First-principles data

DFT (r2SCAN) run on Ru2 Sn3 Sr1 (Cmcm, no. 63) finished: Ru 4d orbital occupancy per atom = 7.7, EF-referenced center of mass of the occupied Ru 4d partial DOS = -2.12 eV, Sn 5s orbital occupancy per atom = 1.4, EF-referenced center of mass of the occupied Sn 5s partial DOS = -8.03 eV, Sn 5p orbital occupancy per atom = 2.7, EF-referenced center of mass of the occupied Sn 5p partial DOS = -3.34 eV